DFT results

Within rev-vdW-DF2, the band of the W-C stretch of C bonded to O, Ru and W (mixed with the skeletal bend at C bonded to O and W; skeletal bend at W bonded to four C and four Ru; 2 modes per cell) at the reacting site after the step W(CO)5* → W(CO)4* + CO* (earlier: W(CO)6 dissociates at its bond to CO) on clean Ru(0001) surface (cell area 1.0 nm²) (remark: not checked against measurements; the product may have lower forms) is found to have an infrared intensity (per cell, field normal to the surface) of 8.4 km/mol. Within r2SCAN+rVV10, the band of the antisymmetric deformation of CH3 bonded to O (6 modes per cell) at the reacting site after the step Si-H* + Hf(OMe)4 → Si-Hf(OMe)3* + MeOH on Si(100)-(2×1):H with one H bonded to each Si of every dimer (cell area 1.2 nm²) (remark: not checked against measurements; the product may have lower forms) is found to have an infrared intensity (per cell, field normal to the surface) of 12 km/mol. Within GGA-PBEsol, the band of the in-plane vibration of H bonded to three W (the lower in wavenumber of 2 such; one mode per cell) at the reacting site after the step EtSH → SEt* + H* (EtSH dissociates at a bond to H) on bare W(110) (1.1 nm² cell) (remark: not checked against measurements; the product may have lower forms) is found to have an infrared intensity (per cell, field normal to the surface) of 0.1 km/mol. Within r2SCAN+rVV10, the band of the symmetric C-H stretch of CH3 bonded to Si (3 modes per cell) at the reacting site before the step O-SiMe3* + Si2Cl6 → O-Si(SiCl3)Cl2* + SiMe3Cl (earlier: SiMe3(NMe2) binds at O-H and loses NMe2 as HNMe2; SiCl3 = trichlorosilyl) on α-cristobalite SiO2(101) with a single-silanol density of 4.9 nm⁻² (cell area 1.6 nm²) (remark: not checked against measurements) is found to have an infrared intensity (per cell, field normal to the surface) of 2.1 km/mol. Within rev-vdW-DF2, the band of the Mo-O stretch of O bonded to Hf and Mo (one mode per cell) at the reacting site after the step MoCl5 → MoCl4* + Cl* on clean monoclinic HfO2(-111) surface (cell area 1.3 nm²) (remark: not checked against measurements; the product may have lower forms) is found to have an infrared intensity (per cell, field normal to the surface) of 50 km/mol. Within GGA-PBEsol, the band of the O-H stretch of OH bonded to Ga and In (one mode per cell) at the reacting site before the step O-H* + MoO2Cl2 → O-MoO2Cl* + HCl on a-InGaZnO4 surface at a coverage of 6.9 OH/nm² (cell area 1.2 nm²) (remark: not checked against measurements; one small patch, and a learned potential made the glass; rough, from few k-points) is found to have an infrared intensity (per cell, summed over both in-plane directions) of 37 km/mol. Within rev-vdW-DF2, the band of the C-C stretch of CH bonded to two C and Co (the lower in wavenumber of 2 such; one mode per cell) at the reacting site after the step CoCp(CO)2 → Co(C5H5)(CO)* + CO* on clean Mo(110) surface (cell area 1.1 nm²) (remark: not checked against measurements; the product may have lower forms) is found to have an infrared intensity (per cell, field normal to the surface) of 1.0 km/mol. Within GGA-PBEsol, the band of the rock of NH2 bonded to Si (mixed with the Si-N stretch of NH2 bonded to Si; motion of the slab's own bonds; the lower in wavenumber of 2 such; one mode per cell) at the reacting site after the step N-H* + HfBr4 → N-HfBr3* + HBr on β-Si3N4(0001) (NH2: 6.0 nm⁻², NH: 6.0 nm⁻²) (cell area 1.5 nm²) (remark: not checked against measurements; the product may have lower forms; less sure, as it couples to atoms that were held; rough, from few k-points) is found to have an infrared intensity (per cell, summed over both in-plane directions) of 44 km/mol. Within GGA-PBEsol, the band of the O-H stretch of hydrogen-bonded OH bonded to two Al (the lower in wavenumber of 2 such; one mode per cell) at the reacting site after the step O-H* + O-HfCl3* → (O)2HfCl2* + HCl (earlier: HfCl4 binds at O-H and loses Cl as HCl) on hydroxylated (0001) surface of α-Al2O3 at a bridging OH coverage of 15.3 nm⁻² (cell area 1.4 nm²) (remark: not checked against measurements; the product may have lower forms) is found to have an infrared intensity (per cell, field normal to the surface) of 130 km/mol. Within rev-vdW-DF2, the band of the Ge-H stretch of GeH bonded to three Ge (2 modes per cell) beside the reacting site before the step B2H6(g) → BH3* + BH3(g) (at two bonded surface atoms (bare Ge and bare Ge)) on otherwise H-saturated Ge(110) surface (cell area 1.4 nm²) (remark: not checked against measurements) is found to have an infrared intensity (per cell, field normal to the surface) of 28 km/mol.